First-principles data

According to ωB97M-V//ωB97X-D3(BJ), the gas-phase dissociative ionization e⁻ + InMe(NMe2)2 → InMe(NMe2)⁺ + NMe2 + 2 e⁻ (remark: not checked against measurements) has a thermochemical threshold at 0 K of 8.60 eV. According to PBEsol ΔSCF on r²SCAN+rVV10 geometries, a C atom (in C8H23HfN4; bonded to 3 H and N; one of 7 alike) of reacted Hf(NMe2)4 (split into C8H23HfN4 (on W) and H (on W)) on adsorbate-free W(110) (coverage 0.88 per nm²) (remark: not checked against measurements; other products may be lower) has a C 1s XPS chemical shift vs. C bonded to 3 H and N in tetrakis(dimethylamido)hafnium vapor with the work function of the adsorbate-free surface added of -0.42 eV.